Relaxed structures from a DFT study of these cases:
- a 2-atom Mn cluster on bare InP(110)
- a single Mn adatom on bare InP(110)
- a 3-atom Mn cluster on bare InP(110)
- a 4-atom Mn cluster on bare InP(110)
- a 5-atom Mn cluster on bare InP(110)
- a 6-atom Mn cluster on bare InP(110)

They can include metastable forms and reference structures, such as a clean host or a free molecule. Learned potentials proposed many of the starting structures, and made any amorphous part.

A slab (In30Mn3P30, net moment 5 μB), relaxed in r2SCAN+rVV10 with the first 24 atoms held:
63
Lattice="12.4857 0 0 0 11.7716 0 0 0 27.3" pbc="T T F"
P 2.081 1.657 2.001
P 6.243 1.657 2.001
P 10.405 1.657 2.001
P 2.081 7.543 2.001
P 6.243 7.543 2.001
P 10.405 7.543 2.001
In 0 0.414 2.651
In 4.162 0.414 2.651
In 8.324 0.414 2.651
In 0 6.3 2.651
In 4.162 6.3 2.651
In 8.324 6.3 2.651
In 2.081 2.927 4.232
In 6.243 2.927 4.232
In 10.405 2.927 4.232
In 2.081 8.813 4.232
In 6.243 8.813 4.232
In 10.405 8.813 4.232
P 0 4.406 4.312
P 4.162 4.406 4.312
P 8.324 4.406 4.312
P 0 10.292 4.312
P 4.162 10.292 4.312
P 8.324 10.292 4.312
P 6.241 7.236 6.249
In 8.45 0.053 6.333
P 10.396 7.351 6.334
In 0.015 0.044 6.405
In 4.068 0.016 6.391
P 6.248 1.498 6.444
P 2.073 1.588 6.441
P 10.45 1.587 6.431
In 4.104 5.84 6.437
In 12.48 5.864 6.425
P 2.066 7.403 6.409
In 8.356 5.791 6.477
In 6.27 8.695 8.254
In 10.435 8.79 8.428
P 8.306 10.325 8.413
Mn 6.237 0.029 8.463
P 12.419 4.424 8.538
In 2.089 8.899 8.522
P 4.24 10.358 8.542
P 12.473 10.376 8.506
P 4.191 4.468 8.61
In 10.249 2.945 8.662
In 2.082 2.966 8.664
In 6.33 2.995 8.676
P 8.297 4.563 8.674
In 12.474 6.39 10.131
In 12.331 0.498 10.23
In 4.092 6.483 10.171
P 6.11 1.168 10.536
P 10.3 7.548 10.663
P 6.174 7.89 10.704
P 2.016 7.711 10.814
Mn 8.375 8.956 10.846
P 10.252 1.676 10.875
P 1.838 1.837 10.906
Mn 5.731 10.323 10.865
In 8.416 11.699 10.936
In 3.565 0.036 11.211
In 8.322 5.598 11.263

A slab (In30Mn3P30, net moment 5 μB), relaxed in r2SCAN+rVV10 with the first 24 atoms held:
63
Lattice="12.4857 0 0 0 11.7716 0 0 0 27.3" pbc="T T F"
P 2.081 1.657 2.001
P 6.243 1.657 2.001
P 10.405 1.657 2.001
P 2.081 7.543 2.001
P 6.243 7.543 2.001
P 10.405 7.543 2.001
In 0 0.414 2.651
In 4.162 0.414 2.651
In 8.324 0.414 2.651
In 0 6.3 2.651
In 4.162 6.3 2.651
In 8.324 6.3 2.651
In 2.081 2.927 4.232
In 6.243 2.927 4.232
In 10.405 2.927 4.232
In 2.081 8.813 4.232
In 6.243 8.813 4.232
In 10.405 8.813 4.232
P 0 4.406 4.312
P 4.162 4.406 4.312
P 8.324 4.406 4.312
P 0 10.292 4.312
P 4.162 10.292 4.312
P 8.324 10.292 4.312
P 2.048 7.339 6.328
P 6.264 7.31 6.316
In 4.143 0.036 6.38
In 12.462 0.012 6.415
P 2.059 1.508 6.386
P 6.252 1.481 6.36
P 10.399 1.534 6.419
In 12.455 5.844 6.427
In 4.143 5.874 6.409
In 8.38 5.87 6.402
P 10.421 7.42 6.43
In 8.342 11.77 6.428
In 6.296 8.866 8.29
In 2.054 8.812 8.383
P 4.159 10.27 8.41
In 2.179 2.894 8.546
In 6.207 2.855 8.507
P 0.032 4.374 8.542
P 8.301 4.392 8.5
P 4.2 4.453 8.502
In 10.348 8.947 8.537
P 0.017 10.36 8.548
In 10.382 2.877 8.639
P 8.284 10.436 8.58
In 8.411 6.329 10.094
In 12.441 6.345 10.116
In 0.043 0.494 10.28
Mn 4.185 6.087 10.254
P 2.217 7.414 10.581
P 6.176 7.532 10.611
P 2.321 1.521 10.73
P 6.203 1.671 10.738
Mn 4.076 8.922 10.743
In 4.346 11.667 10.697
P 10.409 7.65 10.803
P 10.432 1.692 10.894
In 8.425 0.083 10.971
Mn 6.68 9.826 11.447
In 4.333 3.468 11.52

A slab (In30Mn3P30, net moment 5 μB), relaxed in r2SCAN+rVV10 with the first 24 atoms held:
63
Lattice="12.4857 0 0 0 11.7716 0 0 0 27.3" pbc="T T F"
P 2.081 1.657 2.001
P 6.243 1.657 2.001
P 10.405 1.657 2.001
P 2.081 7.543 2.001
P 6.243 7.543 2.001
P 10.405 7.543 2.001
In 0 0.414 2.651
In 4.162 0.414 2.651
In 8.324 0.414 2.651
In 0 6.3 2.651
In 4.162 6.3 2.651
In 8.324 6.3 2.651
In 2.081 2.927 4.232
In 6.243 2.927 4.232
In 10.405 2.927 4.232
In 2.081 8.813 4.232
In 6.243 8.813 4.232
In 10.405 8.813 4.232
P 0 4.406 4.312
P 4.162 4.406 4.312
P 8.324 4.406 4.312
P 0 10.292 4.312
P 4.162 10.292 4.312
P 8.324 10.292 4.312
P 10.38 7.174 6.195
In 4.166 0.034 6.416
In 8.305 0.04 6.395
In 0.022 0.074 6.389
P 10.398 1.508 6.383
P 2.1 1.571 6.437
P 6.233 1.552 6.438
In 0.044 5.82 6.412
In 4.179 5.87 6.417
P 2.088 7.366 6.373
P 6.251 7.37 6.358
In 8.253 5.756 6.484
In 10.413 8.646 8.153
In 2.087 8.898 8.41
P 12.415 10.316 8.425
P 12.37 4.345 8.496
In 6.26 8.8 8.463
P 8.418 10.295 8.469
P 4.186 10.367 8.546
In 10.25 2.803 8.607
In 2.062 2.984 8.628
In 6.351 2.964 8.636
P 4.185 4.488 8.565
P 8.361 4.505 8.658
Mn 10.471 10.923 9.861
In 12.385 6.275 10.067
In 4.216 6.463 10.162
In 4.185 0.529 10.256
P 10.402 1.392 10.714
P 6.407 7.528 10.704
P 1.961 7.604 10.702
P 10.546 7.974 10.682
Mn 8.261 9.086 10.803
P 6.243 1.773 10.888
P 2.199 1.902 10.903
Mn 0.15 9.336 10.927
In 8.085 0.055 11.112
In 0.305 0.264 11.127
In 8.355 5.51 11.246

A slab (In30Mn3P30, net moment 5 μB), relaxed in PBEsol with the first 24 atoms held:
63
Lattice="12.4857 0 0 0 11.7716 0 0 0 27.3" pbc="T T F"
P 2.081 1.657 2.001
P 6.243 1.657 2.001
P 10.405 1.657 2.001
P 2.081 7.543 2.001
P 6.243 7.543 2.001
P 10.405 7.543 2.001
In 0 0.414 2.651
In 4.162 0.414 2.651
In 8.324 0.414 2.651
In 0 6.3 2.651
In 4.162 6.3 2.651
In 8.324 6.3 2.651
In 2.081 2.927 4.232
In 6.243 2.927 4.232
In 10.405 2.927 4.232
In 2.081 8.813 4.232
In 6.243 8.813 4.232
In 10.405 8.813 4.232
P 0 4.406 4.312
P 4.162 4.406 4.312
P 8.324 4.406 4.312
P 0 10.292 4.312
P 4.162 10.292 4.312
P 8.324 10.292 4.312
P 10.37 7.107 6.13
In 0.031 0.094 6.374
In 4.164 0.061 6.395
In 8.3 0.079 6.363
P 10.405 1.52 6.373
P 2.1 1.6 6.447
P 6.228 1.579 6.441
In 0.05 5.793 6.425
In 4.177 5.872 6.414
P 2.081 7.359 6.366
P 6.255 7.364 6.358
In 8.234 5.72 6.497
In 10.408 8.629 8.026
In 6.26 8.831 8.433
In 2.097 8.906 8.382
P 8.476 10.318 8.416
P 12.37 10.308 8.395
P 12.342 4.354 8.536
P 4.185 10.38 8.506
In 10.236 2.753 8.621
In 2.062 3.031 8.64
In 6.335 2.988 8.645
P 4.191 4.529 8.583
P 8.37 4.499 8.694
In 12.4 6.39 10.005
Mn 10.488 10.618 9.961
In 4.261 6.596 10.084
In 4.172 0.538 10.201
Mn 8.279 9.11 10.464
P 10.392 1.118 10.593
P 10.507 8.139 10.609
Mn 0.175 9.325 10.616
P 1.981 7.685 10.715
P 6.435 7.677 10.764
P 6.233 1.752 10.871
P 2.189 1.892 10.891
In 8.001 11.723 10.947
In 0.362 0.166 10.98
In 8.478 5.778 11.179

A slab (In30Mn3P30, net moment 5 μB), relaxed in rev-vdW-DF2 with the first 24 atoms held:
63
Lattice="12.4857 0 0 0 11.7716 0 0 0 27.3" pbc="T T F"
P 2.081 1.657 2.001
P 6.243 1.657 2.001
P 10.405 1.657 2.001
P 2.081 7.543 2.001
P 6.243 7.543 2.001
P 10.405 7.543 2.001
In 0 0.414 2.651
In 4.162 0.414 2.651
In 8.324 0.414 2.651
In 0 6.3 2.651
In 4.162 6.3 2.651
In 8.324 6.3 2.651
In 2.081 2.927 4.232
In 6.243 2.927 4.232
In 10.405 2.927 4.232
In 2.081 8.813 4.232
In 6.243 8.813 4.232
In 10.405 8.813 4.232
P 0 4.406 4.312
P 4.162 4.406 4.312
P 8.324 4.406 4.312
P 0 10.292 4.312
P 4.162 10.292 4.312
P 8.324 10.292 4.312
P 10.373 7.146 6.191
In 4.165 0.032 6.448
In 8.299 0.045 6.416
In 0.024 0.069 6.421
P 10.399 1.515 6.404
P 2.083 7.374 6.404
P 6.261 7.373 6.389
P 2.1 1.587 6.473
P 6.229 1.573 6.473
In 8.245 5.715 6.532
In 0.05 5.795 6.455
In 4.178 5.865 6.451
In 10.408 8.626 8.152
In 6.261 8.799 8.516
In 2.088 8.89 8.472
P 8.445 10.324 8.537
P 12.389 10.333 8.509
P 12.34 4.333 8.566
P 4.187 4.505 8.628
P 4.187 10.385 8.608
In 10.229 2.733 8.683
In 2.056 2.99 8.7
In 6.351 2.964 8.71
P 8.376 4.51 8.756
Mn 10.468 10.721 10.03
In 12.373 6.299 10.157
In 4.226 6.505 10.251
In 4.176 0.548 10.358
P 10.506 8.088 10.746
Mn 8.273 9.105 10.679
P 10.39 1.204 10.755
P 6.433 7.608 10.838
P 1.944 7.66 10.826
Mn 0.13 9.347 10.822
P 6.239 1.815 11.008
P 2.194 1.957 11.022
In 0.365 0.207 11.206
In 8.001 11.749 11.185
In 8.409 5.594 11.372

A slab (In30Mn3P30, net moment 5 μB), relaxed in PBEsol with the first 24 atoms held:
63
Lattice="12.4857 0 0 0 11.7716 0 0 0 27.3" pbc="T T F"
P 2.081 1.657 2.001
P 6.243 1.657 2.001
P 10.405 1.657 2.001
P 2.081 7.543 2.001
P 6.243 7.543 2.001
P 10.405 7.543 2.001
In 0 0.414 2.651
In 4.162 0.414 2.651
In 8.324 0.414 2.651
In 0 6.3 2.651
In 4.162 6.3 2.651
In 8.324 6.3 2.651
In 2.081 2.927 4.232
In 6.243 2.927 4.232
In 10.405 2.927 4.232
In 2.081 8.813 4.232
In 6.243 8.813 4.232
In 10.405 8.813 4.232
P 0 4.406 4.312
P 4.162 4.406 4.312
P 8.324 4.406 4.312
P 0 10.292 4.312
P 4.162 10.292 4.312
P 8.324 10.292 4.312
P 6.236 7.202 6.219
In 8.482 0.097 6.286
P 10.394 7.33 6.322
In 4.078 0.04 6.383
In 0.034 0.066 6.384
P 6.269 1.506 6.43
P 2.084 1.611 6.446
P 10.474 1.616 6.44
In 4.089 5.825 6.437
In 12.482 5.855 6.427
P 2.064 7.397 6.395
In 8.357 5.768 6.489
In 6.243 8.681 8.194
P 8.312 10.306 8.309
Mn 6.262 11.716 8.281
In 10.467 8.82 8.368
In 2.108 8.893 8.495
P 0.016 10.386 8.465
In 6.319 2.988 8.615
P 12.4 4.446 8.562
P 4.178 4.468 8.618
P 4.271 10.388 8.567
In 2.064 2.977 8.684
In 10.245 2.965 8.673
P 8.28 4.576 8.716
In 12.357 6.477 10.1
In 4.062 6.56 10.101
In 12.331 0.489 10.189
P 6.12 1.032 10.335
Mn 8.242 8.984 10.419
Mn 5.801 10.435 10.562
P 10.234 7.751 10.696
P 6.095 8.055 10.706
P 1.955 7.74 10.786
In 8.489 11.609 10.8
P 10.25 1.652 10.861
P 1.852 1.781 10.908
In 3.581 11.728 11.096
In 8.19 5.852 11.235

A slab (In30Mn3P30, net moment 5 μB), relaxed in rev-vdW-DF2 with the first 24 atoms held:
63
Lattice="12.4857 0 0 0 11.7716 0 0 0 27.3" pbc="T T F"
P 2.081 1.657 2.001
P 6.243 1.657 2.001
P 10.405 1.657 2.001
P 2.081 7.543 2.001
P 6.243 7.543 2.001
P 10.405 7.543 2.001
In 0 0.414 2.651
In 4.162 0.414 2.651
In 8.324 0.414 2.651
In 0 6.3 2.651
In 4.162 6.3 2.651
In 8.324 6.3 2.651
In 2.081 2.927 4.232
In 6.243 2.927 4.232
In 10.405 2.927 4.232
In 2.081 8.813 4.232
In 6.243 8.813 4.232
In 10.405 8.813 4.232
P 0 4.406 4.312
P 4.162 4.406 4.312
P 8.324 4.406 4.312
P 0 10.292 4.312
P 4.162 10.292 4.312
P 8.324 10.292 4.312
In 8.471 0.062 6.342
P 6.236 7.218 6.256
In 0.028 0.047 6.432
In 4.08 0.012 6.432
P 10.394 7.343 6.357
P 2.064 7.416 6.44
P 6.262 1.5 6.478
P 2.084 1.605 6.478
P 10.464 1.614 6.469
In -0.001 5.85 6.462
In 4.087 5.821 6.472
In 8.355 5.763 6.52
In 6.247 8.674 8.277
P 8.31 10.32 8.429
Mn 6.265 11.759 8.442
In 10.458 8.79 8.46
P 12.409 4.424 8.604
In 2.096 8.89 8.589
P 4.265 10.389 8.649
P 12.483 10.402 8.563
In 10.23 2.948 8.732
In 6.328 2.985 8.706
P 4.178 4.466 8.674
In 2.078 2.938 8.758
P 8.284 4.599 8.778
In 12.4 6.404 10.229
In 12.325 0.508 10.343
In 4.059 6.511 10.252
P 6.099 1.075 10.519
Mn 8.272 8.976 10.624
Mn 5.777 10.425 10.729
P 10.253 7.689 10.798
P 6.118 8.015 10.805
P 1.962 7.746 10.925
P 10.236 1.715 10.991
P 1.851 1.84 11.047
In 8.482 11.631 11.002
In 8.246 5.723 11.399
In 3.534 11.709 11.362

A slab (In30Mn4P30), relaxed in r2SCAN+rVV10 with the first 24 atoms held:
64
Lattice="12.4857 0 0 0 11.7716 0 0 0 27.3" pbc="T T F"
P 2.081 1.657 2.001
P 6.243 1.657 2.001
P 10.405 1.657 2.001
P 2.081 7.543 2.001
P 6.243 7.543 2.001
P 10.405 7.543 2.001
In 0 0.414 2.651
In 4.162 0.414 2.651
In 8.324 0.414 2.651
In 0 6.3 2.651
In 4.162 6.3 2.651
In 8.324 6.3 2.651
In 2.081 2.927 4.232
In 6.243 2.927 4.232
In 10.405 2.927 4.232
In 2.081 8.813 4.232
In 6.243 8.813 4.232
In 10.405 8.813 4.232
P 0 4.406 4.312
P 4.162 4.406 4.312
P 8.324 4.406 4.312
P 0 10.292 4.312
P 4.162 10.292 4.312
P 8.324 10.292 4.312
P 10.434 7.243 6.267
P 6.256 7.326 6.337
In 12.48 0.004 6.434
In 4.138 0.076 6.387
In 8.331 0.088 6.359
P 2.054 1.544 6.42
P 10.426 1.537 6.396
P 6.245 1.55 6.42
In 8.331 5.81 6.428
In 4.149 5.875 6.387
P 2.067 7.349 6.378
In 0.047 5.753 6.498
In 10.435 8.797 8.2
In 6.192 8.957 8.261
P 4.169 4.342 8.439
P 8.337 10.343 8.394
In 1.988 8.796 8.482
P 4.07 10.367 8.459
P 12.454 10.353 8.543
In 10.638 2.811 8.64
In 1.953 2.919 8.621
In 6.298 2.925 8.609
P 8.458 4.363 8.564
P 0.011 4.568 8.726
In 4.097 6.23 10.025
In 8.469 6.391 10.025
In 8.382 0.316 10.505
Mn 10.865 10.562 10.478
In 4.044 0.27 10.552
P 6.263 7.618 10.569
P 10.644 1.289 10.697
P 10.287 8.012 10.711
P 6.258 1.663 10.829
P 2.341 7.758 10.823
P 2.22 1.904 10.91
Mn 8.136 9.308 10.896
Mn 4.294 9.272 11.007
In 0.048 5.916 11.314
In 0.627 11.743 11.306
Mn 6.231 11.154 11.907

A slab (In30Mn4P30), relaxed in r2SCAN+rVV10 with the first 24 atoms held:
64
Lattice="12.4857 0 0 0 11.7716 0 0 0 27.3" pbc="T T F"
P 2.081 1.657 2.001
P 6.243 1.657 2.001
P 10.405 1.657 2.001
P 2.081 7.543 2.001
P 6.243 7.543 2.001
P 10.405 7.543 2.001
In 0 0.414 2.651
In 4.162 0.414 2.651
In 8.324 0.414 2.651
In 0 6.3 2.651
In 4.162 6.3 2.651
In 8.324 6.3 2.651
In 2.081 2.927 4.232
In 6.243 2.927 4.232
In 10.405 2.927 4.232
In 2.081 8.813 4.232
In 6.243 8.813 4.232
In 10.405 8.813 4.232
P 0 4.406 4.312
P 4.162 4.406 4.312
P 8.324 4.406 4.312
P 0 10.292 4.312
P 4.162 10.292 4.312
P 8.324 10.292 4.312
P 6.235 7.328 6.334
In 0.01 0.001 6.42
In 4.131 0.058 6.381
In 8.35 0.067 6.376
P 2.061 1.544 6.414
P 6.243 1.514 6.402
P 10.436 1.537 6.402
In 4.135 5.843 6.412
In 8.34 5.867 6.396
P 10.434 7.329 6.351
P 2.079 7.361 6.38
In 0.031 5.804 6.472
In 6.215 8.936 8.273
In 10.467 8.85 8.376
P 8.354 10.34 8.447
P 4.144 4.29 8.471
P 8.366 4.328 8.452
In 1.999 8.814 8.483
P 4.093 10.343 8.454
P 12.484 10.384 8.542
In 6.269 2.839 8.606
In 1.921 2.868 8.64
In 10.586 2.921 8.588
P 0.03 4.588 8.676
In 4.042 6.2 10.028
In 8.328 6.212 10.045
In 8.56 0.232 10.55
In 4.011 0.255 10.507
P 6.222 7.571 10.577
P 10.204 7.731 10.745
In 12.471 0.102 10.777
P 6.289 1.549 10.816
P 10.48 1.771 10.807
P 2.311 7.749 10.827
P 2.003 1.661 10.874
Mn 8.128 9.211 10.884
Mn 4.294 9.221 11.01
In 0.058 5.731 11.283
Mn 10.766 9.926 11.674
Mn 6.258 11.077 11.799

A slab (In30Mn4P30, net moment 10 μB), relaxed in r2SCAN+rVV10 with the first 24 atoms held:
64
Lattice="12.4857 0 0 0 11.7716 0 0 0 27.3" pbc="T T F"
P 2.081 1.657 2.001
P 6.243 1.657 2.001
P 10.405 1.657 2.001
P 2.081 7.543 2.001
P 6.243 7.543 2.001
P 10.405 7.543 2.001
In 0 0.414 2.651
In 4.162 0.414 2.651
In 8.324 0.414 2.651
In 0 6.3 2.651
In 4.162 6.3 2.651
In 8.324 6.3 2.651
In 2.081 2.927 4.232
In 6.243 2.927 4.232
In 10.405 2.927 4.232
In 2.081 8.813 4.232
In 6.243 8.813 4.232
In 10.405 8.813 4.232
P 0 4.406 4.312
P 4.162 4.406 4.312
P 8.324 4.406 4.312
P 0 10.292 4.312
P 4.162 10.292 4.312
P 8.324 10.292 4.312
In 0.152 0.035 6.347
In 8.183 0.034 6.348
P 2.077 7.343 6.327
P 6.254 7.346 6.33
P 10.409 7.311 6.337
In 4.164 0.021 6.412
P 10.41 1.424 6.424
P 2.135 1.596 6.435
P 6.195 1.589 6.43
In 4.166 5.861 6.424
In 0.009 5.817 6.476
In 8.32 5.818 6.475
In 10.408 8.717 8.422
In 2.087 8.778 8.418
In 6.241 8.783 8.421
Mn 10.41 0.003 8.496
In 10.409 3.012 8.535
P 4.162 10.33 8.516
P 0.005 10.365 8.465
P 8.325 10.363 8.464
In 1.997 3.037 8.615
In 6.325 3.026 8.609
P 4.165 4.5 8.577
P 8.377 4.508 8.627
P 12.43 4.522 8.638
In 4.163 0.516 10.172
In 4.167 6.48 10.201
P 10.405 1.237 10.556
P 1.87 7.399 10.581
P 6.452 7.415 10.592
P 2.153 1.82 10.843
P 6.175 1.823 10.843
In 0.405 0.057 10.911
In 7.921 0.057 10.913
P 10.412 8.211 10.948
Mn 0.241 9.069 11.04
Mn 8.1 9.074 11.037
Mn 10.411 10.643 11.145
In 8.522 5.551 11.201
In 12.282 5.565 11.22

A slab (In30Mn4P30, net moment 10 μB), relaxed in r2SCAN+rVV10 with the first 24 atoms held:
64
Lattice="12.4857 0 0 0 11.7716 0 0 0 27.3" pbc="T T F"
P 2.081 1.657 2.001
P 6.243 1.657 2.001
P 10.405 1.657 2.001
P 2.081 7.543 2.001
P 6.243 7.543 2.001
P 10.405 7.543 2.001
In 0 0.414 2.651
In 4.162 0.414 2.651
In 8.324 0.414 2.651
In 0 6.3 2.651
In 4.162 6.3 2.651
In 8.324 6.3 2.651
In 2.081 2.927 4.232
In 6.243 2.927 4.232
In 10.405 2.927 4.232
In 2.081 8.813 4.232
In 6.243 8.813 4.232
In 10.405 8.813 4.232
P 0 4.406 4.312
P 4.162 4.406 4.312
P 8.324 4.406 4.312
P 0 10.292 4.312
P 4.162 10.292 4.312
P 8.324 10.292 4.312
P 6.254 7.31 6.318
P 10.432 7.25 6.276
In 12.469 0.001 6.437
In 4.14 0.079 6.388
In 8.325 0.089 6.366
P 2.047 1.537 6.42
P 10.421 1.542 6.399
P 6.24 1.559 6.425
In 8.337 5.807 6.425
In 4.138 5.872 6.388
P 2.062 7.352 6.375
In 0.042 5.754 6.498
In 10.423 8.808 8.21
In 6.214 8.945 8.225
P 4.159 4.341 8.438
P 8.335 10.353 8.407
In 1.976 8.796 8.479
P 4.082 10.348 8.46
P 12.452 10.355 8.549
In 10.631 2.819 8.646
In 1.948 2.909 8.622
In 6.294 2.931 8.619
P 8.456 4.363 8.558
P 0.014 4.571 8.726
In 4.034 6.218 10.027
In 8.474 6.39 10.01
P 6.249 7.575 10.531
Mn 10.877 10.562 10.494
In 4.076 0.265 10.552
In 8.411 0.289 10.588
P 10.664 1.306 10.692
P 10.22 8.054 10.735
P 6.289 1.683 10.835
P 2.351 7.81 10.841
P 2.241 1.889 10.906
Mn 4.376 9.232 10.852
Mn 8.027 9.296 10.873
In 0.024 5.963 11.289
In 0.616 11.762 11.333
Mn 6.238 11.232 11.969

A slab (In30Mn4P30, net moment 10 μB), relaxed in r2SCAN+rVV10 with the first 24 atoms held:
64
Lattice="12.4857 0 0 0 11.7716 0 0 0 27.3" pbc="T T F"
P 2.081 1.657 2.001
P 6.243 1.657 2.001
P 10.405 1.657 2.001
P 2.081 7.543 2.001
P 6.243 7.543 2.001
P 10.405 7.543 2.001
In 0 0.414 2.651
In 4.162 0.414 2.651
In 8.324 0.414 2.651
In 0 6.3 2.651
In 4.162 6.3 2.651
In 8.324 6.3 2.651
In 2.081 2.927 4.232
In 6.243 2.927 4.232
In 10.405 2.927 4.232
In 2.081 8.813 4.232
In 6.243 8.813 4.232
In 10.405 8.813 4.232
P 0 4.406 4.312
P 4.162 4.406 4.312
P 8.324 4.406 4.312
P 0 10.292 4.312
P 4.162 10.292 4.312
P 8.324 10.292 4.312
P 2.081 7.306 6.332
P 6.236 7.345 6.329
P 10.412 7.345 6.328
In 4.309 0.032 6.351
In 8.324 0.022 6.413
In 12.338 0.032 6.351
P 2.081 1.424 6.427
P 6.293 1.595 6.435
P 10.355 1.595 6.435
In 8.324 5.86 6.425
In 4.17 5.816 6.477
In 12.478 5.816 6.477
In 2.081 8.71 8.417
In 6.248 8.781 8.42
In 10.4 8.781 8.419
Mn 2.081 0.004 8.497
In 2.081 3.014 8.537
P 8.324 10.334 8.519
P 0.003 10.361 8.471
P 4.16 10.361 8.471
In 6.159 3.034 8.615
In 10.489 3.034 8.615
P 0.055 4.519 8.636
P 4.107 4.519 8.637
P 8.324 4.503 8.581
In 8.324 0.517 10.178
In 8.324 6.486 10.205
P 2.081 1.237 10.556
P 6.032 7.417 10.593
P 10.616 7.417 10.593
In 4.567 0.066 10.931
In 12.081 0.066 10.931
P 6.316 1.828 10.85
P 10.332 1.828 10.85
P 2.081 8.217 10.946
Mn 4.39 9.082 11.018
Mn 12.258 9.082 11.018
Mn 2.081 10.646 11.128
In 0.202 5.566 11.215
In 3.96 5.566 11.215

A slab (In30Mn4P30), relaxed in r2SCAN+rVV10 with the first 24 atoms held:
64
Lattice="12.4857 0 0 0 11.7716 0 0 0 27.3" pbc="T T F"
P 2.081 1.657 2.001
P 6.243 1.657 2.001
P 10.405 1.657 2.001
P 2.081 7.543 2.001
P 6.243 7.543 2.001
P 10.405 7.543 2.001
In 0 0.414 2.651
In 4.162 0.414 2.651
In 8.324 0.414 2.651
In 0 6.3 2.651
In 4.162 6.3 2.651
In 8.324 6.3 2.651
In 2.081 2.927 4.232
In 6.243 2.927 4.232
In 10.405 2.927 4.232
In 2.081 8.813 4.232
In 6.243 8.813 4.232
In 10.405 8.813 4.232
P 0 4.406 4.312
P 4.162 4.406 4.312
P 8.324 4.406 4.312
P 0 10.292 4.312
P 4.162 10.292 4.312
P 8.324 10.292 4.312
P 2.072 7.175 6.186
P 2.086 1.451 6.332
In 4.22 0.05 6.396
In 8.316 0.016 6.431
In 12.45 0.024 6.409
P 10.384 1.535 6.426
In 12.411 5.8 6.443
In 8.321 5.868 6.424
P 6.24 7.369 6.366
P 10.396 7.376 6.364
P 6.264 1.585 6.457
In 4.211 5.794 6.455
In 2.113 8.659 8.13
In 2.03 2.832 8.448
In 6.231 8.852 8.439
P 0.046 4.443 8.544
In 10.461 8.796 8.476
P 0.116 10.305 8.492
P 4.096 10.33 8.459
In 6.153 3.029 8.647
In 10.479 2.959 8.6
P 4.039 4.489 8.637
P 8.329 4.481 8.571
P 8.352 10.326 8.561
Mn 2.143 10.718 10.093
In 8.343 0.517 10.228
Mn 3.957 6.321 10.242
In 8.348 6.447 10.19
P 2.115 1.399 10.624
P 6.054 7.465 10.637
P 10.624 7.44 10.705
P 2.188 8.04 10.665
P 6.329 1.846 10.887
P 10.382 1.8 10.869
Mn 4.366 9.145 10.932
Mn 12.421 9.075 10.878
In 0.117 5.557 10.976
In 4.532 0.109 11.053
In 12.196 0.065 11.082
In 2.764 3.872 11.629

A slab (In30Mn4P30, net moment 2 μB), relaxed in r2SCAN+rVV10 with the first 24 atoms held:
64
Lattice="12.4857 0 0 0 11.7716 0 0 0 27.3" pbc="T T F"
P 2.081 1.657 2.001
P 6.243 1.657 2.001
P 10.405 1.657 2.001
P 2.081 7.543 2.001
P 6.243 7.543 2.001
P 10.405 7.543 2.001
In 0 0.414 2.651
In 4.162 0.414 2.651
In 8.324 0.414 2.651
In 0 6.3 2.651
In 4.162 6.3 2.651
In 8.324 6.3 2.651
In 2.081 2.927 4.232
In 6.243 2.927 4.232
In 10.405 2.927 4.232
In 2.081 8.813 4.232
In 6.243 8.813 4.232
In 10.405 8.813 4.232
P 0 4.406 4.312
P 4.162 4.406 4.312
P 8.324 4.406 4.312
P 0 10.292 4.312
P 4.162 10.292 4.312
P 8.324 10.292 4.312
P 10.386 7.134 6.168
P 6.235 7.254 6.274
In 0.027 0.071 6.415
In 4.163 0.074 6.414
In 8.335 0.064 6.388
P 6.25 1.538 6.393
P 10.412 1.546 6.402
P 2.084 1.585 6.45
In 0.064 5.814 6.415
P 2.1 7.364 6.383
In 8.27 5.711 6.505
In 4.13 5.78 6.482
In 10.511 8.702 8.028
In 6.273 8.747 8.245
P 8.475 10.263 8.388
In 6.152 2.956 8.548
P 12.352 4.396 8.538
In 2.211 8.787 8.501
P 0.023 10.313 8.452
P 4.216 10.406 8.53
In 10.227 2.866 8.611
In 2.107 3.048 8.613
P 8.236 4.48 8.716
P 4.152 4.564 8.682
Mn 10.556 10.724 9.96
In 12.473 6.375 10.067
Mn 5.81 10.655 10.364
P 6.159 1.399 10.604
P 10.556 8.138 10.617
P 10.431 1.332 10.66
P 6.069 8.283 10.747
Mn 8.303 9.079 10.681
P 1.994 7.65 10.795
In 3.761 0.481 10.863
P 1.965 2.146 11.001
In 7.973 6.056 11.01
Mn 0.255 9.345 10.966
In 8.252 0.108 11.097
In 0.296 0.278 11.245
In 4.291 5.902 11.216

A slab (In30Mn4P30, net moment 2 μB), relaxed in PBEsol with the first 24 atoms held:
64
Lattice="12.4857 0 0 0 11.7716 0 0 0 27.3" pbc="T T F"
P 2.081 1.657 2.001
P 6.243 1.657 2.001
P 10.405 1.657 2.001
P 2.081 7.543 2.001
P 6.243 7.543 2.001
P 10.405 7.543 2.001
In 0 0.414 2.651
In 4.162 0.414 2.651
In 8.324 0.414 2.651
In 0 6.3 2.651
In 4.162 6.3 2.651
In 8.324 6.3 2.651
In 2.081 2.927 4.232
In 6.243 2.927 4.232
In 10.405 2.927 4.232
In 2.081 8.813 4.232
In 6.243 8.813 4.232
In 10.405 8.813 4.232
P 0 4.406 4.312
P 4.162 4.406 4.312
P 8.324 4.406 4.312
P 0 10.292 4.312
P 4.162 10.292 4.312
P 8.324 10.292 4.312
P 10.386 7.102 6.135
P 6.242 7.243 6.268
In 0.016 0.084 6.397
In 4.147 0.098 6.391
In 8.311 0.087 6.367
P 10.402 1.545 6.385
P 6.232 1.56 6.394
In 0.073 5.798 6.426
P 2.094 7.37 6.384
P 2.071 1.601 6.454
In 8.27 5.689 6.51
In 4.122 5.788 6.478
In 10.501 8.691 7.967
In 6.336 8.777 8.203
P 8.525 10.303 8.384
In 6.172 2.984 8.548
In 2.215 8.795 8.498
P 12.484 10.324 8.452
P 4.24 10.401 8.488
In 10.228 2.843 8.6
In 2.113 3.051 8.633
P 12.353 4.387 8.556
P 8.258 4.488 8.732
P 4.159 4.579 8.688
Mn 10.542 10.613 9.903
In 12.416 6.43 10.026
Mn 5.83 10.736 10.16
P 10.457 1.169 10.543
P 6.189 1.35 10.53
Mn 8.277 9.117 10.49
P 10.49 8.213 10.569
In 3.784 0.424 10.723
P 6.04 8.515 10.737
Mn 0.167 9.321 10.716
P 1.937 7.713 10.803
In 7.867 6.226 10.917
In 8.261 0.003 11.03
P 1.984 2.06 10.989
In 0.335 0.16 11.109
In 4.358 6.138 11.064
